Computed values

Q: What does GAM give for ZrZnPbAl [Pmmm, orthorhombic] (-2.4% biaxial strain in the (001) plane, other dimensions held)?
A: The theoretical energy band gap is 0.00 eV.

Task: estimate the HSE06 hybrid DFT result for Pt2FePd [Imm2, orthorhombic] (on the lattice of Pt2FeCo).
Answer: theoretical energy band gap 0.00 eV

Q: What does DFT-LDA give for MoCuAl2 [P4/mmm, tetragonal] (-1.2% biaxial strain in the (100) plane)?
A: The theoretical energy band gap is 0.00 eV.

Q: What does HSE06 hybrid DFT give for Pt2Sn3 [P21/m, monoclinic] (+3% biaxial strain in the (010) plane)?
A: The theoretical energy band gap is 0.00 eV.

Q: What does DFT-LDA give for In4GaP2As3 [Cm]?
A: The theoretical energy band gap is 0.00 eV.

Task: estimate the B1WC result for cesium hexafluoromanganate(IV) [P-3m1, trigonal] (+2% biaxial strain in the (0001) plane).
Answer: theoretical energy band gap 4.99 eV

Task: estimate the evGW@r²SCAN result for Li2BaSiO4 [I-42m] (+2% biaxial strain in the (100) plane).
Answer: theoretical energy band gap 7.67 eV

Task: estimate the HSE12s result for TaCoNiGa [P42/mmc].
Answer: theoretical energy band gap 0.00 eV